Simulation summary

| crystal | symmetry | case | functional | calculated minimum direct energy gap [eV] |
|---|---|---|---|---|
| Li2Pb2Mg2O5 | #164 | - | PBE+D3(BJ) | 0.546 |
| HfTiO4 | #119 | -1% (001) biaxial strain | GW (G0W0@PBE) | 4.381 |